DFT results

Compound, Symmetry, System, Functional, Remark, Result, lab value
TlFeRbF6, #74, -, PBE+U, -, energy of formation -2.57 eV/atom, -
CuNi, #12, -, EAM (force field), -, volume 11.5 Å³/atom, -
ZnCdMg2O4, #123, uniaxial strain ∥ [110]: +2%, DFT-LDA, -, "energy relative to the unstrained cell 2.592 meV/atom; uniaxial stress, positive in tension 4.299 GPa", -
ReMoS2Te2, #44, +2% equibiaxial strain in (001), DFT (PBEsol), -, longest distance from Mo to its first shell of neighbours 2.343 Å; strain normal to the (001) plane -2.844 %, -
NiCo2Ir, #156, uniaxial strain ∥ [1-100]: -0.5%, DFT (PBE), -, lattice constant a 2.607 Å; lattice constant c 16.38 Å; density 12.65 g/cm³; mean distance to the nearest neighbour 2.497 Å; shortest distance from Ir to its first shell of neighbours 2.602 Å; longest distance from Ir to its first shell of neighbours 2.629 Å, -
AlScBi2O6, #187, -, MACE-MPA-0 (machine-learned potential), -, energy of formation -2.28 eV/atom, -
Bi2S3, -, "sheet, +2.4% in-plane biaxial strain", PBE+D3, -, calculated smallest direct gap 1.379 eV, -
CdHgSe2, P-4m2, +1% biaxial strain in the (001) plane, DFT (PBE), without LO-TO splitting, top optical phonon 166 cm-1, -
BiMg2Cl, #160, -, DFT (PBEsol), doubtful: the gap is so narrow that the bands may be crossed or inverted, calculated band gap 0.05 eV, -
Mg3HgS3Se, #156, in the unit cell of HgCd3S3Se, r2SCAN meta-GGA, -, elastic constant C33 74.92 GPa; elastic constant C44 17.61 GPa; Poisson's ratio (Hill average) 0.279; longitudinal speed of sound in a polycrystal 4.308 km/s; transverse speed of sound in a polycrystal 2.384 km/s; elastic Debye temperature 265.3 K, -
Cs3Cl2Br, #71, uniaxial strain ∥ [100]: -1.2%, DFT (PBEsol), -, static permittivity 6.0, -
Bi-I, -, -, PBE+D3, -, calculated band gap 0.00 eV, "smallest direct gap 0.01 eV (0 K, L-point gap of a semimetal, indirect band overlap)"